| Formula | Space group | Functional | Density of states within about 0.4 eV of the Fermi level [states/eV per atom] |
|---|---|---|---|
| Ba2Au2Sn | C2/m | LDA | 0.465 |